Calculated properties

Within DFT (r2SCAN), Sr3Ca in P63/mmc is found to have a computed energy gap of 0.00 eV. Within hybrid DFT (HSE06), triclinic Cl7 Ge2 Na3 in P1, no. 1 is found to have a computed energy gap of 4.57 eV. BaCa2TiO5 in Immm was studied in hybrid DFT (HSE06), where its computed energy gap equals 4.25 eV. tetragonal Cu2 Na1 Se2 in P4_2/m, no. 84 was studied in DFT (r2SCAN), where its computed energy gap equals 0.00 eV. triclinic Na1 Nb1 O3 in P-1, no. 2 was studied in DFT (r2SCAN), where its computed energy gap equals 4.13 eV. Experimentally, Na1 Nb1 O3 (perovskite, Pbcm) has a band gap of 3.3 eV. BaSn4Te5 in R-3m was studied in r2SCAN+rVV10, where its computed energy gap equals 0.53 eV. Within HSE06 with spin-orbit coupling, monoclinic Hf1 S2 Se1 in P2_1/m, no. 11 is found to have a computed energy gap of 1.63 eV. triclinic H2 Hg1 O4 P1 in P-1, no. 2 was studied in HSE06+D3, where its computed energy gap equals 4.58 eV. wolframite-type InVO4 was studied in DFT (r2SCAN), where its computed energy gap equals 1.98 eV. Within r2SCAN+rVV10, monoclinic Cu4 K3 S4 in P2/m, no. 10 is found to have a computed energy gap of 0.00 eV. tetragonal Na1 O1 Sb1 Sr2 in P4/mmm, no. 123 was studied in G0W0 with spin-orbit coupling, where its computed energy gap equals 1.45 eV. Within r2SCAN+rVV10, LiAc3Bi5 in P63/mcm is found to have a computed energy gap of 0.00 eV. tetragonal Bi2 O3 S2 Th1 in P4/nmm, no. 129 was studied in hybrid DFT (HSE06), where its computed energy gap equals 1.30 eV. Within GW (G0W0 from r2SCAN), rhombohedral C1 N1 Na1 O1 in R3m, no. 160 is found to have a computed energy gap of 8.26 eV. hexagonal Al1 F4 K1 in P-62m, no. 189 was studied in DFT (r2SCAN), where its computed energy gap equals 8.00 eV. Within DFT (r2SCAN), cubic Cu1 Ge1 Mg1 Pd1 in F-43m, no. 216 is found to have a computed energy gap of 0.00 eV.